Computed values

## VW3C4 (R3m)
r2SCAN results
crystal density: 13.37 g/cm3
decomposition energy (negative if stable): 52 meV atom⁻¹
cohesive energy of the solid: 7.61 eV atom⁻¹
electronic density of states at the Fermi level N(EF): 0.23 per eV per atom

## Sc2InGa (P4/mmm)
r2SCAN results
crystal density: 5.58 g/cm3
decomposition energy (negative if stable): 28 meV atom⁻¹
cohesive energy of the solid: 3.92 eV atom⁻¹
electronic density of states at the Fermi level N(EF): 0.60 per eV per atom

## Li4CaEuPb2 (R-3m)
r2SCAN+rVV10 results
crystal density: 6.08 g/cm3
decomposition energy (negative if stable): 2 meV atom⁻¹
cohesive energy of the solid: 2.67 eV atom⁻¹
electronic density of states at the Fermi level N(EF): 0.10 per eV per atom

## Ni3Fe2TiO8 (P4332)
r2SCAN+U results
crystal density: 5.29 g/cm3
decomposition energy (negative if stable): 5 meV atom⁻¹

## CaZrIr4 (F-43m)
PBE results
crystal density: 14.26 g/cm3
decomposition energy (negative if stable): 59 meV atom⁻¹
cohesive energy of the solid: 6.81 eV atom⁻¹
electronic density of states at the Fermi level N(EF): 0.49 per eV per atom

## YNi4Pd (F-43m)
r2SCAN results
crystal density: 8.77 g/cm3
decomposition energy (negative if stable): 84 meV atom⁻¹
cohesive energy of the solid: 4.78 eV atom⁻¹
electronic density of states at the Fermi level N(EF): 0.96 per eV per atom

## Li4B3N3Se2 (R32)
r2SCAN results
crystal density: 2.40 g/cm3
cohesive energy of the solid: 5.04 eV atom⁻¹

## LiBaSb (P63/mmc)
r2SCAN results
crystal density: 4.58 g/cm3
decomposition energy (negative if stable): -65 meV atom⁻¹
cohesive energy of the solid: 3.20 eV atom⁻¹

## VBrF2 (I41/amd)
r2SCAN+U+rVV10 results
crystal density: 3.51 g/cm3

## LiCa2AlSn2 (Pmc21)
PBE results
crystal density: 3.88 g/cm3
decomposition energy (negative if stable): -36 meV atom⁻¹
cohesive energy of the solid: 3.08 eV atom⁻¹
electronic density of states at the Fermi level N(EF): 0.16 per eV per atom

## CsBiSe2 (R-3m)
r2SCAN+rVV10 results
crystal density: 6.19 g/cm3
decomposition energy (negative if stable): -27 meV atom⁻¹
cohesive energy of the solid: 3.11 eV atom⁻¹

## Zr5Pt3C (P63/mcm)
r2SCAN results
crystal density: 10.93 g/cm3
cohesive energy of the solid: 6.91 eV atom⁻¹
electronic density of states at the Fermi level N(EF): 0.85 per eV per atom

## InSnSe2 (R3m)
vdW-DF-cx results
crystal density: 5.63 g/cm3
decomposition energy (negative if stable): 72 meV atom⁻¹
electronic density of states at the Fermi level N(EF): 0.07 per eV per atom

## LaFe5O12 (P-31m)
r2SCAN results
crystal density: 5.38 g/cm3
decomposition energy (negative if stable): 16 meV atom⁻¹
cohesive energy of the solid: 5.13 eV atom⁻¹

## Ta2NiC2 (Immm)
r2SCAN results
crystal density: 14.18 g/cm3
cohesive energy of the solid: 7.17 eV atom⁻¹
electronic density of states at the Fermi level N(EF): 0.22 per eV per atom

## NaV2F6 (C2/m)
r2SCAN results
crystal density: 3.44 g/cm3
decomposition energy (negative if stable): 13 meV atom⁻¹
cohesive energy of the solid: 4.92 eV atom⁻¹

## SmHoIn2O6 (Amm2)
optB86b-vdW results
crystal density: 8.37 g/cm3
decomposition energy (negative if stable): 36 meV atom⁻¹

## Rb2In2H3 (C2/m)
r2SCAN results
crystal density: 3.73 g/cm3
decomposition energy (negative if stable): 20 meV atom⁻¹
cohesive energy of the solid: 2.13 eV atom⁻¹

## cubic perovskite CsPbI3
rev-vdW-DF2 results
crystal density: 4.82 g/cm3
decomposition energy (negative if stable): 64 meV atom⁻¹

## ZnMoO4 (P63mc)
r2SCAN results
crystal density: 2.45 g/cm3
decomposition energy (negative if stable): 43 meV atom⁻¹
cohesive energy of the solid: 5.02 eV atom⁻¹
measured: ZnMoO4 (P-1): density = 4.34 g/cm³

## Li2MnVO4 (P2/m)
r2SCAN+U results
crystal density: 4.10 g/cm3
decomposition energy (negative if stable): 74 meV atom⁻¹

## CsNiCrF6 (Imma)
r2SCAN+U results
crystal density: 4.34 g/cm3
decomposition energy (negative if stable): -28 meV atom⁻¹

## Na3BiO4 (Pmn21)
r2SCAN results
crystal density: 4.26 g/cm3
decomposition energy (negative if stable): 116 meV atom⁻¹
cohesive energy of the solid: 3.52 eV atom⁻¹

## CsYF3 (Pm-3m), no spin
r2SCAN results
crystal density: 4.75 g/cm3
cohesive energy of the solid: 4.73 eV atom⁻¹
electronic density of states at the Fermi level N(EF): 0.87 per eV per atom